DFT results

amorphous InGaZnO4 (cooled at 270 K/ps), O atom (bonded to 4 Zn; 3.15 Å from the defect) at interstitial H (charge -1; as H on metal; nearest metals Zn at 1.7 Å, In at 1.9 Å, Ga at 2.9 Å, In at 3.1 Å and Ga at 3.5 Å) / HSE06 on r2SCAN geometries (remark: such values missed their lab check; a learned potential made the glass; usually not the lowest form at this charge; includes a lasting rearrangement of the glass) / ¹⁷O quadrupolar coupling constant C_Q: -1.70 MHz